adsorbed Al(Me-amd)(CH<sub>3</sub>) on the aluminum-terminated (100) face of NiAl, Me-amd: N,N'-dimethylacetamidinate by rev-vdW-DF2 (remark: this method missed its lab check) => formation energy (against Al(s), CH4(g), NH3(g) and H2(g)) 1.24 eV